Calculated properties

SnGe in P63/mmc, (10-10) surface, 10.1 Å film by PBE → vacuum work function 4.13 eV
L10 NiFe in P4/mmm, (110) face, 10.5 Å thin film by r²SCAN → vacuum work function 4.57 eV
TaNbC2 in P-6m2, (11-20) surface, 9.1 Å film by RPBE → vacuum work function 3.43 eV
FeCoPt in Imm2, (100) face, 5.3 Å thin film by PBEsol → vacuum work function 4.68 eV
L12 Pd3Sn in Pm-3m, (111) surface, 9.3 Å film by PBE → vacuum work function 4.73 eV
ZrGaH3 in Cmcm, (001) face, 5.5 Å thin film by LDA → vacuum work function 4.49 eV
Co2ZrSi2 in I4/mmm, (100) surface, 7.4 Å film by vdW-DF2 → vacuum work function 4.37 eV
PdAu2 in Cmcm, (001) face, 6.2 Å thin film by LDA → vacuum work function 5.57 eV